First-principles data

Q: What does r²SCAN+rVV10 give for the etch step (*O)2HfF2 + HF(g) + H2O(g) → (*O)HfF3 + *OH + H2O(g) (HF breaking the Hf-O back bond, with H2O as the proton's relay; once the site has reacted with 1 HF; Hf in place of the reacting Si atom; the site also has a dative bond to *OH) on hydroxylated α-cristobalite SiO2(101) (4.9 OH/nm², single silanols) (1.63 nm² cell)?
A: The bond length d_Hf–F in the product for the bond formed in the reaction is 1.93 angstrom and the bond length d_O–H in the product for the bond formed in the reaction is 0.97 angstrom.